[HSE06] Al4CON2 (Pmn21): calculated direct band gap = 4.95 eV
[isotropic Eliashberg theory in r²SCAN] LiPd3In4 (R-3m): T_c (iso. Eliashberg, r2SCAN) = 0.9 K
[r2SCAN] HfVIr (Imma): magnetization M = 0.0 μB per atom
[r2SCAN] Sc5Co4Ag (P4/mmm): magnetization M = 0.0 μB per atom